4H-SiC, chlorine–carbon complex (Cl_{C}–C_{Si}), 4H polytype, charge +3, on the Si site with 4 C at 1.88 to 1.89 Å and the C site with 4 Si at 1.88 to 1.90 Å, atom: Cl with 3 Si at 2.22 to 2.23 Å and 1 C at 2.49 Å, part of the defect
functional: PBEsol ΔSCF on r²SCAN geometries
remark: such values missed their lab check, which had only other elements
Cl 2p XPS chemical shift vs. Cl on the C site (q = +3): -0.44 eV